We ran DFT (r2SCAN) on Hf0.5Zr0.5O2 with the monoclinic P21/c structure, Ca acceptors on 3.12% of the cation sublattice, O-site vacancies (1.56%) providing charge compensation (epitaxial constraint: polar phase (111), biaxial strain +2%, orientation of lowest energy for this phase, 1 SQS, Zr16Hf15CaO63) (remark: not checked against measurements) and found that its mean static k value at fixed strain is 19.9, its static permittivity normal to the film at fixed strain, with its long axis at about 55° to the film's normal, its twofold axis at about 55° to the film's normal and the normal within its obtuse angle is 20.9, its average ion-clamped dielectric constant ε_∞ is 4.78, its minimum principal static dielectric constant (clamped, constant strain) is 16.6, its middle principal static relative permittivity at fixed strain is 21.3 and its maximum principal value of the clamped static dielectric tensor (constant strain) is 21.8.

When Li on Zn's site next to N on O's site in InGaZnO4 in P2/m (Ga and Zn ordered in rows, charge -1, spin 1/2, on the O site with 2 Ga and 2 Zn at a mean 2.03 Å, about Cs symmetry, nucleus: N with 2 Ga at 1.90 Å and 1 Zn at 1.96 Å, part of the defect and with the most spin) is calculated with r2SCAN on HSE06 geometries (remark: in a test radical the isotropic part was over 25% off the all-electron value), the a_iso(¹⁴N) is 62.8 MHz and the nitrogen-14 anisotropic hyperfine parameter (A∥ − a)/2 is 40.6 MHz.

We ran DFT (r2SCAN) on R3m-structured InGaZnO4 with 7.7×10²⁰ Hf atoms per cubic centimeter in place of 6.25% of its Ga atoms (regular array of neutral impurities, Ga and Zn on separate planes, crystal clamped at its undoped r2SCAN lattice) (remark: not checked against measurements) and found that its direction-averaged linear strain of the lattice at zero stress is 0.323 %, its (c − c₀)/c₀ expected on cell optimisation is 0.311 %, its lattice strain ε_⊥c for an unconstrained cell is 0.329 %, its linear lattice strain per unit dopant concentration is 4.22 Å³ and its calculated lattice-strain component of ΔE_g upon doping is -0.037 eV.

When an In atom (bonded to 6 O at 2.11 to 2.29 Å) in amorphous oxide with a metal composition of In:Ga:Zn = 4:1:1 (sample 2, generated by quenching, no defect introduced) is calculated with LAK on r2SCAN geometries (remark: such values missed their lab check, which had only other elements; a learned potential made the glass), the ¹¹⁵In NMR quadrupolar coupling parameter C_Q is -121 MHz.